Calculated properties

Bi1 Sb3 Se1 Te5 (Pm, monoclinic) by B1WC => calculated smallest direct gap 0.524 eV
ZrGe (Cmcm), +1.5% biaxial strain in the (001) plane by DFT-r2SCAN => lattice constant a 3.887 Å, lattice constant b 10.30 Å, lattice constant c 3.818 Å, density 7.123 g/cm³, mean distance to the nearest neighbour 2.702 Å, shortest distance from Zr to its first shell of neighbours 2.768 Å
Ge7C (Amm2), +1.6% biaxial strain in the (001) plane by DFT-r2SCAN => longest distance from C to its first shell of neighbours 2.265 Å, strain normal to the (001) plane -1.221 %
As1 Bi2 P1 Sc4 (P2/m, monoclinic) by PET-OMat-S (machine-learned potential) => elastic Debye temperature 252.9 K